Compound; Space group; System; Functional; Remark; Result
zirconium(III) nitride; Fm-3m, No. 225; unsupported Ø 0.45 nm nanowire with [100] axial orientation, made, 6-atom Zr3N3 repeat unit; PBEsol on rescaled r²SCAN geometries; "this method missed its lab check on elements' work functions; run without spin, though it may be magnetic"; Φ 2.70 eV
N-covered Ru(10-10) at a coverage of 13.1 N atoms/nm², starting from the clean surface; -; 0.92 nm^2 surface supercell; r²SCAN+rVV10; "a rebuilt layer, which a real surface needn't reach; r2SCAN+rVV10's magnetism here may be an artefact; this method missed its lab check on level shifts"; "electron work function 4.96 eV; ΔΦ relative to the unmodified surface 0.10 eV"